| formula | symmetry | case | functional | remark | result |
|---|---|---|---|---|---|
| GeBiSbTe₄ | No. 12 | +2% biaxial strain in the (001) plane, other dimensions held | r2SCAN | doubtful: the average over energy may be far from the value at the Fermi level itself, and can even change the other way | N(E) within ~0.4 eV of EF 0.386 states/eV per atom |
| ZnAu₅Pt₆ | No. 187 | +0.8% biaxial strain in the (10-10) plane | PET-MAD-S 1.6 (machine-learned potential) | - | energy relative to the unstrained structure 1.416 meV per atom; average in-plane stress (σxx + σyy)/2 (tensile > 0) 1.783 GPa |
| 3R-MoSSe | - | +2% uniaxial strain along [11-20] | GFN1-xTB (tight binding) | - | energy relative to the unstrained structure 2.884 meV per atom; uniaxial stress (+ tensile, − compressive) 2.421 GPa |
| KLaCrO4 | I4mm | - | PBE | - | length of lattice vector a 3.841 angstrom; unit cell dimension c 12.60 angstrom; density 5.253 g/cc; mean NN distance 2.096 angstrom |
| Ca₃SO₆ | No. 63 | at 2 GPa | LDA | - | mean atomic volume 14.7 Å3/atom |
| HgCdSn₂Te₄ | No. 8 | - | PET-OMat-S (machine-learned potential) | - | mean atomic volume 34.4 Å3/atom |
| Fe₂NCl | No. 156 | on the lattice of Co2NCl | PBEsol | - | N(E) within ~0.2 eV of EF 0.961 states/eV per atom; average band velocity magnitude at EF 1.834 10⁵ m/s; spin polarization P close to the Fermi level -20.59 %; maximum local spin moment 2.642 Bohr magnetons |
| VLiNI | No. 187 | - | PBE+D3(BJ) | doubtful | N(E) within ~0.2 eV of EF 0.785 states/eV per atom |
| PtRuGeSi | No. 4 | - | r2SCAN+rVV10 | doubtful: it includes the strain energy of another functional's geometry | formation energy per atom -0.38 eV/atom |
| Ge₂SiN₄ | No. 11 | -1% uniaxial strain along [100] | PBEsol | - | length of lattice vector a 7.834 angstrom; cell length b 3.040 angstrom; unit cell dimension c 7.951 angstrom; density 4.606 g/cc; mean NN distance 1.783 angstrom; smallest first-neighbour distance of silicon 1.733 angstrom |
| Cu₃S₂Se | No. 187 | -1.2% uniaxial strain along [0001] | PBEsol | - | calculated energy gap 0.00 eV |
| Ni₂Si₂O₇ | No. 12 | - | PBE+U | - | formation energy per atom -2.09 eV/atom |
| ZnCd₂Cl₆ | No. 164 | +1.5% uniaxial strain along [11-20] | PBE+D3(BJ) | doubtful | hole eff. mass (directional harmonic avg.) 1.780 m_0 |
| AlScIn₂O₆ | No. 187 | - | B3LYP | - | calculated direct gap Eg,dir 4.501 eV |
| Mo₂W₂Te₅SSe₂ | No. 8 | +2.4% biaxial strain in the (100) plane, other dimensions held | r2SCAN+rVV10 | - | mean NN distance 2.599 angstrom; smallest first-neighbour distance of tellurium 2.722 angstrom; maximum distance from Te to its first-shell neighbors 2.760 angstrom |
| TaPb₂ScO₆ | No. 38 | +0.5% uniaxial strain along [001] | PBEsol | - | calculated direct gap Eg,dir 2.810 eV |